Computed values

Crystal, Case, Functional, Remark, Result
CF4 on clean RuAl(110), "molecular adsorption, coverage 1.00 nm⁻²", r2SCAN+rVV10, -, distortion energy of the surface on adsorption 0.00 eV; adsorbate distortion energy 0.00 eV; interaction energy of the deformed adsorbate and surface -0.23 eV; nonlocal dispersion component of E_ads -0.17 eV; ΔZPE_ads 0.01 eV; maximum harmonic frequency of the adsorbate 1244 cm-1
gas-phase dissociative electron attachment e⁻ + InH2(NMe2) → InH(NMe2)⁻ + H, -, PBE0-D3(BJ)//ωB97X-D3(BJ), not checked against measurements, reaction threshold energy from thermochemistry at 0 K 1.33 eV
bare W(110), "reaction Hf(NO3)4 → HfN4O12* (with its ring open) at a full inhibitor layer of (dimethylamino)trimethylsilane (bound by SiMe3(NMe2) → SiC5H14N* + ½ H2; 2.0 per nm²), less one molecule per cell,, 1.48 nm² cell, gas at 10 Pa", transition-state theory on rev-vdW-DF2//r2SCAN+rVV10, not checked against measurements; an upper limit; other bonds change too; with estimated vibrations, "log10 of net reaction events per site per second at 150 °C, disregarding competing reactions 4.1; log10 of net reaction events per site per second at 250 °C, disregarding competing reactions 4.0; log10 of net reaction events per site per second at 350 °C, disregarding competing reactions 4.0"
the reaction SiH3N(CH3)2* → N(CH3)2* + SiH3* on Mo(321), -, optB88-vdW//rev-vdW-DF2, not checked against measurements, "reaction energy relative to isolated adsorbed species, without coadsorbate interactions -1.08 eV"
the reaction CH3CHCH* → CH3CCH* + H* on Al/Co-terminated CoAl(110), -, harmonic transition-state theory on r2SCAN+rVV10//rev-vdW-DF2, the same calculation in rev-vdW-DF2 missed its lab check on barriers; the slab's lower magnetic state isn't used, "log10(k_f/s⁻¹) at 200 °C 8.4; log10(k_f/s⁻¹) at 300 °C 9.2; log10(k_f/s⁻¹) at 400 °C 9.8; log10(k_rev/s⁻¹) at 300 °C, per site at unit coverages -0.5"
BPSG dielectric containing three boron and two phosphorus atoms per 14 silicon atoms (represented by Si28B6P4O75), "reaction Si-O + HF → Si-F + H-O of one molecule with one Si-O bond, one site chosen for a low-lying TS, d(Si–O) = 1.63 Å, ∠Si–O–Si = 126°, 4 O on the attacked Si, 2 Si on the leaving O", r2SCAN+rVV10, not checked against measurements; the glass is a bond-switching model, ΔE(free molecule + empty glass → pre-reaction complex) -0.32 eV
"a single Rh adatom at an A step (with a square microfacet), with Sn in every second site of its edge, of Rh(111)", -, transition-state theory on RPBE with PBEsol's prefactor, the same calculation in r2SCAN+rVV10 missed its lab check on barriers; the added element's arrangement is assumed, periphery-diffusion hopping rate per path along the foot of the step at 25 °C 280 s⁻¹; periphery-diffusion hopping rate per path along the foot of the step at 100 °C 31000 s⁻¹; periphery-diffusion hopping rate per path along the foot of the step at 250 °C 6.6e+06 s⁻¹; periphery-diffusion hopping rate per path along the foot of the step at 400 °C 1.3e+08 s⁻¹
pristine TiN(100), "SiH2I2 adsorbed on a full inhibitor layer of aniline (bound by aniline → C6H6N* + ½ H2; 4.5 per nm²), 1.78 nm² of surface per supercell", rev-vdW-DF2//r2SCAN+rVV10, not checked against measurements, "adsorption energy for molecular (undissociated) adsorption, negative if favorable -0.32 eV"
low quartz (silica), "substitutional P on the Si site next to interstitial H, charge +1, spin 1/2, about C1 symmetry, nucleus: O with 1 P at 1.55 Å and 1 Si at 1.69 Å, 1.55 Å from the atom with the most spin", PBEsol on HSE06 geometries, this charge is never the stable one, "isotropic hyperfine parameter a for ¹⁷O -18.9 MHz; axial component of the ¹⁷O hyperfine tensor, (A∥ − A_iso)/2 -19.7 MHz; ¹⁷O quadrupolar coupling constant C_Q -6.23 MHz; local spin population from Voronoi analysis 0.108 electrons"
the gas-phase reaction InMe2(OAc) → InMe2 + OAc, -, r2SCAN-D4//PBE0-D3(BJ), not checked against measurements, bond strength as the dissociation enthalpy at T = 298 K 411.3 kJ/mol
added Al atom in a-Sc2O3, "charge state +1, E_F at midgap, averaged over the lowest-energy site of each cell", PBEsol on r2SCAN geometries, not checked against measurements; a learned potential made the glass; charge or spin leaves the guest in some cells; the glass settled further in some cells, formation energy in the Al-rich limit (bulk Al reference) -1.44 eV; solution energy relative to an isolated Al atom -5.25 eV
Si44N62H26 supercell representing amorphous SiN:H with 20 at% H, "reaction Si-H + HBr → Si-Br + H2 of one molecule with one Si-H bond, at one 1.48 Å bond picked for a low product, with the attacked Si bonded to 1 H and 3 N, and the leaving H to 1 Si, in the product", r2SCAN+rVV10, the glass is a bond-switching model, interatomic distance from the attacked Si center to the Br of the reacting molecule 2.25 Å